Simulation summary

Calculations on CuAgCdGeS2Te2 (C2) with DFT (r2SCAN) yield a formation energy per atom of -0.31 eV/atom. Calculations on monoclinic potassium fluoroselenite (KSeO2F) (P21/m, #11) with hybrid DFT (HSE06) yield a formation energy per atom of -1.56 eV/atom. Calculations on monoclinic FeCaOTe (P21/m, #11) with hybrid DFT (HSE06) yield a formation energy per atom of -1.75 eV/atom. Calculations on cubic SnScBa2O6 (Fm-3m, #225) with SevenNet-l3i5 (machine-learned potential) yield a formation energy per atom of -2.54 eV/atom. Calculations on half-Heusler BiRhHf with RPA@r2SCAN yield a formation energy per atom of -0.71 eV/atom. With DFT (PBEsol), we obtain for orthorhombic InAl2Y6Li3 (Immm, #71) a formation energy per atom of -0.27 eV/atom. With hybrid DFT (HSE06), we obtain for monoclinic ordered In0.5Ga0.5P (Cm, #8) a formation energy per atom of -0.39 eV/atom. Calculations on trigonal ordered In0.25Al0.75Bi (P3m1, #156) with DFT (r2SCAN) yield a formation energy per atom of 0.00 eV/atom. Calculations on cubic LuBa2PO6 (Fm-3m, #225) with MACE-MPA-0 (machine-learned potential) yield a formation energy per atom of -2.89 eV/atom. With TM, we obtain for tetragonal Nb3HfP2 (I4mm, #107) (remark: doubtful: it includes the strain energy of another functional's geometry) a formation energy per atom of -0.88 eV/atom. Calculations on monoclinic Cd2BeSe3 (Cc, #9) with DFT (r2SCAN) yield a formation energy per atom of -0.79 eV/atom. Calculations on triclinic In3ZnPSe4 (P1, #1) with DFT (r2SCAN) yield a formation energy per atom of -0.67 eV/atom. Calculations on hexagonal Ru5Nb (P-62m, #189) with hybrid DFT (HSE06) yield a formation energy per atom of -0.11 eV/atom. With hybrid DFT (HSE06), we obtain for Ta2V3 (Fmmm) a formation energy per atom of 0.03 eV/atom. Calculations on triclinic Rh2TaHf (P-1, #2) with PET-OMat-S (machine-learned potential) yield a formation energy per atom of -0.64 eV/atom. Calculations on Sr2CuAuO4 (P4/mmm) with mBEEF (remark: doubtful: the cell isn't fully relaxed) yield a formation energy per atom of -1.81 eV/atom. With hybrid DFT (HSE06), we obtain for tetragonal Ga3BaSi (I4mm, #107) a formation energy per atom of -0.39 eV/atom. With optB86b-vdW, we obtain for hexagonal Ru2Si (P-62m, #189) (remark: doubtful: it includes the strain energy of another functional's geometry) a formation energy per atom of -0.27 eV/atom. Calculations on tetragonal OsBeSi (I4mm, #107) with DFT (r2SCAN) yield a formation energy per atom of -0.52 eV/atom. Calculations on monoclinic BaSbAsBi (Cm, #8) with r2SCAN+D3(BJ)-ATM yield a formation energy per atom of -0.62 eV/atom. With r2SCAN-L, we obtain for tetragonal CuMo2 (I4/mmm, #139) a formation energy per atom of 0.28 eV/atom. Calculations on Sn4S3Se (Pmmm) with DFT (PBEsol) yield a formation energy per atom of -0.46 eV/atom. Calculations on hexagonal chromium dinitride (CrN2) (P63/mmc, #194) with MS2 yield a formation energy per atom of -0.27 eV/atom. Calculations on MgScIrNi (F-43m) with DFT (PBEsol) yield a formation energy per atom of -0.54 eV/atom.